First-principles data

According to ωB97M-V/SMD//B3LYP-D4, Si–Si bond rupture in aqueous medium with HF as the etching species (silicon represented by the cluster SiF<sub>3</sub>–SiH<sub>2</sub>F) (3 additional explicit water molecules, 1 M etchant, associative mechanism) (remark: this method missed its lab check) has a gas-phase electronic part of the Gibbs energy barrier at 25 °C of 200.7 kJ/mol, a continuum solvation part of the Gibbs energy barrier at 25 °C of -97.5 kJ/mol, a zero-point part of the Gibbs energy barrier at 25 °C of -6.0 kJ/mol, a thermal enthalpy part of the Gibbs energy barrier at 25 °C of -3.2 kJ/mol and an entropic (-TΔS) part of the Gibbs energy barrier at 25 °C of 6.2 kJ/mol.
According to DFT (PBEsol), chemical (antisite) disorder in platinum dialuminide in Fm-3m (LRO parameter 0.00, ordered = 1, random = 0) (remark: the lattice partly rebuilt itself on relaxing; a cell changed shape, which a film might not allow) has a density of states at the Fermi level of 0.29 states/(eV atom) and an energy above the perfect crystal of 0.234 eV/atom.
According to DFT (r2SCAN), an In atom (bonded to 5 O; 3.74 Å from the defect) at an O vacancy with one H 3.9 Å away (charge -1; as H on metal; the missing O was bonded to 2 In and 1 Zn; the metals nearest to the vacant site are Ga at 1.1 Å, Zn at 1.8 Å, Zn at 2.0 Å, In at 3.3 Å and Zn at 3.4 Å) in amorphous InGaZnO_x (In/Ga/Zn molar ratio 3/1/1) (remark: not checked against measurements; a learned potential made the glass; it may ionize in a larger cell; metals trap two of the electrons, and in HSE06 such forms are almost never as stable as charge +1; without the cell's charged background, about 0.2 eV higher per unit of positive charge; with the core hole its sign may differ) has an initial-state In 1s binding-energy shift (relative to its element's mean in the defect-free film) of -0.12 eV and an initial-state In 1s binding-energy shift (relative to the same atom without the defect) of -0.01 eV.
At the transition-state theory on PBEsol level, a lone Sn adatom at a square-microfaceted A step on Ti(0001) (remark: the same calculation in r2SCAN+rVV10 missed its lab check on barriers; the prefactor is assumed, and may be tenfold off) shows a rate per path of descending the step by exchange (25 °C) of 3.6e+09 s⁻¹, a rate per path of descending the step by exchange (100 °C) of 1.2e+10 s⁻¹ and a rate per path of descending the step by exchange (250 °C) of 5.1e+10 s⁻¹.
At the HSE06-D3(BJ)//r²SCAN+rVV10 level, the reaction O-InMe(dmp)* + NH3 → O-In(NH2)(dmp)* + CH4 (co-reactant's ligand exchange; following O-H* + InMe2(dmp) → O-InMe(dmp)* + CH4; the grafted In is bonded to one O of the surface; dmp = 3-dimethylaminopropyl) on α-cristobalite SiO2(101) with 4.9 single silanols per nm² (1.63 nm² cell) (remark: not checked against measurements) shows an adsorption energy before reaction (negative if bound) of -0.71 eV and a reaction energy (from the separated reactants to the separated products, at the best site found) of -0.58 eV.
At the B2GP-PLYP-D3(BJ)//ωB97X-D3(BJ) level, gaseous S(NEt2)2 (name: bis(diethylamido)sulfur) (remark: not checked against measurements) shows a vertical ionization energy of 8.04 eV and an adiabatic ionization energy of 6.86 eV.
According to LAK on r²SCAN geometries, a Ga atom (bonded to 4 O; 3.10 Å from the defect) at an O vacancy holding one H (charge -1; as H on metal; the missing O was bonded to 3 Ga; nearest metals Ga at 1.8 Å, Ga at 1.8 Å, Ga at 1.9 Å, Zn at 3.6 Å and Ga at 3.6 Å) in amorphous ternary oxide containing gallium and zinc in a mole ratio of 5 to 1 (remark: such values missed their lab check; a learned potential made the glass; metals trap two of the electrons) has a quadrupole coupling C_Q of ⁷¹Ga of -10.4 MHz.
According to DFT (r2SCAN), Si<sub>Ga</sub>–Cd<sub>Ga</sub> in 3C-gallium(III) phosphide (charge 0, Cs symmetry, local vibrational mode: the 3rd highest of 3) has a share of the mode's kinetic energy (on the defect's Si) of 0.54, a share of the mode's kinetic energy (on a P 2.30 Å from the defect's Si, the higher in share of 2 such) of 0.19, a share of the mode's kinetic energy (on a P 2.30 Å from the defect's Si, the lower in share of 2 such) of 0.18, a share of the mode's kinetic energy (on a P 2.24 Å from the defect's Si) of 0.02 and an angle of the motion from a ⟨110⟩ direction (for the defect's Si) of 0 degrees.
At the r²SCAN molecular dynamics level, the recoil ejection of Br from the surface of (100) germanium substrate, originally bare with buckled dimers in a p(2×2) pattern, that has taken up 0.8 × 10¹⁴ HBr/cm² (PKA: outermost Br with 1 Br–Ge bond to the surface, E<sub>PKA</sub> = 3.839 eV, direction: outward normal, cell: 1.28 nm², temperature: 0 K, one trajectory) shows a greatest force pulling the Br back of 1.87 eV/Å, a rise of the Br at the greatest force of 0.66 Å, an angle of its flight from the normal (as the Br comes clear) of 18 degrees, a kinetic energy of its lateral motion (as the Br comes clear) of 0.06 eV, a kinetic energy of the slab (as the Br comes clear) of 0.14 eV and a largest displacement in the slab (as the Br comes clear) of 0.47 Å.
At the HSE06 ΔSCF on r²SCAN geometries level, P<sub>C</sub>–Mg<sub>Si</sub> in 4H-silicon carbide (4H polytype, charge -1, on the C site with 4 Si at 1.89 Å and the Si site with 4 C at 1.88 to 1.89 Å, atom: Mg with 4 C at 2.04 to 2.58 Å and 1 P at 2.32 Å, part of the defect) (remark: such values missed their lab check, which had only other elements; the frozen core may make Mg's shifts 10 to 20% too large) shows a core-level Mg 2p binding-energy shift (relative to Mg on Si's site at charge -2) of 0.54 eV.
According to r²SCAN+rVV10, a C atom (in C2H5; bonded to 3 H and C; one of 2 alike) of the adsorbed product of the step ZnEt* → Zn* + Et* (earlier: ZnEt2 dissociates at its bond to Et) on bare Al(111) (coverage 0.91 per nm²) (remark: the product may have lower forms) has a shortest bond length C-H of 1.09 Å, a longest bond length C-H of 1.10 Å, a bond length C-C of 1.53 Å and a height above the adsorbate-free surface's top heavy atom of 3.3 Å.
At the hybrid DFT (HSE06) level, Mg on Al's site next to S on N's site in wurtzite AlN in P63mc (in its lowest form at each charge) (remark: not checked against measurements) shows a change in formation energy at a hydrostatic volume change of -1.5% (charge +1, Fermi level at the valence band top) of 326 meV, a change in formation energy at a hydrostatic volume change of +1.5% (charge +1, Fermi level at the valence band top) of -320 meV, a change in formation energy at -2% biaxial strain in the (001) plane (charge +1, Fermi level at the valence band top) of 587 meV, a change in formation energy at +2% biaxial strain in the (001) plane (charge +1, Fermi level at the valence band top) of -605 meV, a change in formation energy at -1% strain under uniaxial stress along [100] in the most favourable orientation (charge +1, Fermi level at the valence band top) of 90 meV and a change in formation energy at +1% strain under uniaxial stress along [100] in the most favourable orientation (charge +1, Fermi level at the valence band top) of -118 meV.
According to hybrid DFT (HSE06), B on Se's site in cristobalite-like GeSe2 in I-42d (with the pure elements as reservoirs) (remark: not checked against measurements) has a formation energy with Fermi level in mid gap of 2.75 eV, a most stable charge with Fermi level in mid gap of -1 e, a formation energy with Fermi level at valence band top (charge -1) of 3.98 eV, a formation energy with Fermi level at valence band top (charge -2) of 5.98 eV and a formation energy with Fermi level at valence band top (charge -3) of 8.05 eV.
At the DFT (PBEsol) level, the band of the symmetric C-H stretch of CH2 bonded to C and N (2 modes per cell) at the reacting site before the step O-H* + O-SiH2(NEt2)* → (O)2SiH2* + HNEt2 (earlier: SiH2(NEt2)2 binds at O-H and loses NEt2 as HNEt2) on amorphous InGaZnO<sub>4</sub> with 6.9 OH/nm² (A<sub>cell</sub> = 1.2 nm²) (remark: not checked against measurements; one small patch, and a learned potential made the glass) shows an infrared intensity (per cell, field normal to the surface) of 41 km/mol.
According to harmonic transition-state theory on optB88-vdW//rev-vdW-DF2, the reaction RhH(CO)4* → Rh(CO)4* + H* on Rh(111) precovered with 7.9 CO per nm² (1.01 nm² cell) (remark: the same calculation in rev-vdW-DF2 missed its lab check on clean surfaces' barriers; a bond is so stretched that an adsorbate may be little more than its pieces; a ligand is bound by another atom than usual; a pose with a barely broken bond is lower; an adsorbed state may be short-lived; only an estimate, as no saddle converged; may be too fast, as any rise to the separated fragments isn't counted) has a log10 of the forward rate constant in s⁻¹ (200 °C) of 13.0, a log10 of the forward rate constant in s⁻¹ (300 °C) of 13.1 and a log10 of the forward rate constant in s⁻¹ (400 °C) of 13.1.
At the LAK on r²SCAN geometries level, Si<sub>3</sub>Ge (P-4m2) doped with arsenic to 1.9×10²⁰ cm⁻³ (0.521% of the silicon sites) (ordered-alloy crystal, periodically repeated neutral dopant, C2v site next to 2 Si and 2 Ge, fixed undoped r2SCAN cell, no spin–orbit coupling) (remark: the same calculation in HSE06 missed its lab check; another form is close in energy, and other methods may prefer it) shows a calculated change in the band gap on doping (between the host-like band edges) of -0.010 eV.
According to DLPNO-CCSD(T)/CBS//B3LYP-D4 plus ωB97M-V/SMD solvation, Si(OH)<sub>2</sub>F–OSiH<sub>3</sub> + H2O (aqueous Si–O cleavage, SiO<sub>2</sub> cluster model) (in neat water with 2 additional explicit waters, associative route) (remark: this method missed its lab check) has a Gibbs energy of the reactant complex relative to the separated reactants (25 °C) of 12.9 kJ/mol, a Gibbs energy of the first transition state relative to the separated reactants (Si-O forms, 25 °C) of 46.6 kJ/mol, a Gibbs energy of the first intermediate relative to the separated reactants (adduct, 25 °C) of 44.3 kJ/mol, a Gibbs energy of the second intermediate relative to the separated reactants (adduct, 25 °C) of 74.6 kJ/mol, a Gibbs energy of the third intermediate relative to the separated reactants (adduct, 25 °C) of 59.3 kJ/mol and a Gibbs energy of the fourth transition state relative to the separated reactants (Si-O breaks, 25 °C) of 60.2 kJ/mol.
According to RPBE//rev-vdW-DF2, HI adsorbed on the Ir(111) surface precovered with 7.8 × 10^14 Cl atoms/cm² (lateral cell area: 1.03 nm²) (remark: the same calculation in rev-vdW-DF2 missed its lab check on clean surfaces; the layer rearranges into a higher form than its reference, and a lower one may exist; an adsorbed state may be short-lived; the search may have missed a lower arrangement of the layer) has a change in adsorption energy from the clean surface (positive if weaker) of 0.69 eV.
According to HSE06 (partly with r²SCAN force constants) + T-matrix, an Ir<sub>Ga</sub> center in zincblende gallium(III) arsenide (net charge: +1, unpaired electrons: 1) (remark: not checked against measurements; the defect's scattering is probably a little low; a charged defect's resonance can depend on the cell's size; leaves out scattering by the defect's spin or reorientation; rough, as its electronic state depends on the k-points) has a lowest resonant phonon-scattering frequency (sharp or broad, from the scattering phase shifts) of 1.1 THz.
At the DFT (r2SCAN) level, an O atom (neighbours Ga at 1.87 Å (which has 4 O), Ga at 1.89 Å (4 O), In at 2.17 Å (4 O); 6.4 Å from the defect) at an O vacancy holding one H (charge 0; as H on metal; the missing O was bonded to 1 In and 2 Ga; nearest metals Ga at 1.9 Å, In at 2.2 Å, Ga at 2.3 Å, Ga at 3.1 Å and Ga at 3.5 Å) in amorphous ternary oxide containing indium and gallium in a mole ratio of 1 to 5 (remark: a learned potential made the glass; this form is never the stable one in HSE06) shows a net s spin on the atom (in its PAW sphere) of 0.007 electrons and a net p spin on the atom (in its PAW sphere) of 0.048 electrons.
According to r²SCAN+rVV10, initially bare Au(111), after adsorbing 20.6 O per nm² (0.87 nm² cell) (remark: a rebuilt layer, which a real surface needn't reach) has a number of broken back bonds in the cell of 45.
According to RPBE//r²SCAN+rVV10, the ligand transfer F* + SOCl2 → Cl* + SOFCl, which hands Cl to a top Li atom (originally bonded to 5 F) on LiF (100) surface (A = 1.18 nm² per surface cell) (remark: not checked against measurements) has an adsorption energy before reaction (negative if bound) of 0.21 eV, a reaction energy (from the separated reactants to the separated products) of 0.46 eV, a reaction energy (from the separated reactants to the adsorbed products, before desorption) of 0.60 eV and a desorption energy of the gaseous product of -0.14 eV.
According to ωB97M-V/C-PCM//B3LYP-D4, the splitting of the silicon model compound Si(SiH<sub>3</sub>)<sub>2</sub>F-SiH<sub>3</sub> at the Si-Si bond by the NH<sub>2</sub>O⁻ anion in water (3 additional explicit water molecules, 1 M etchant, associative mechanism) (remark: this method missed its lab check; no saddle was found, so a constrained structure stands in for it) has a Gibbs energy of the first transition state relative to the separated reactants (Si-O forms, 25 °C) of 30.9 kJ/mol.
According to harmonic transition-state theory on optB88-vdW//rev-vdW-DF2, the reaction AlH3(N(CH3)3)* → AlH2(N(CH3)3)* + H* on Al-terminated RuAl(100) precovered with 2.5 Me-amd per nm² (1.61 nm² cell, Me-amd: N,N'-dimethylacetamidinate) (remark: the same calculation in rev-vdW-DF2 missed its lab check on clean surfaces' barriers; may be too fast, as any rise to the separated fragments isn't counted) has a log10 of the forward rate constant in s⁻¹ (200 °C) of 5.1, a log10 of the forward rate constant in s⁻¹ (300 °C) of 6.5 and a log10 of the forward rate constant in s⁻¹ (400 °C) of 7.5.